pristine (100) surface of TiN, reaction [C4H10O3P]* + Ru(PhEt)(Et-chd) → [C4H10O3P]Ru(PhEt)* + Et-chd (Ru(PhEt)(Et-chd) = (1-ethyl-1,4-cyclohexadiene)(ethylbenzene)ruthenium) at a full inhibitor layer of butylphosphonic acid (bound by BuPO3H2 → PC4H10O3* + ½ H2; 5.6 per nm²), in-plane cell area 1.78 nm², pressure of the gas 10 Pa / transition-state theory on rev-vdW-DF2//r2SCAN+rVV10 (remark: not checked against measurements; from a constrained structure, not a true saddle; its electronic state is in doubt; with estimated vibrations) / Arrhenius activation energy E<sub>a</sub> with the adsorbed state as initial state, T = 250 °C: 9.14 eV / log10 of the first-order rate constant for reaction of the adsorbed species, in s⁻¹, at 250 °C: -74.1
intermediate in the aqueous oxidation of the Si-H bond of Si(SiH3)3-H (a cluster model of silicon) by H2O2, 3 further explicit waters, etchant at 1 mol/L, multistep oxidation; at this point: adduct / B3LYP-D4/C-PCM / interatomic distance r(Si-H) for the bond to the departing group: 1.495 Å / Si-O bond length (entering group): 2.154 Å / bond angle between the newly attached and departing groups: 81 degrees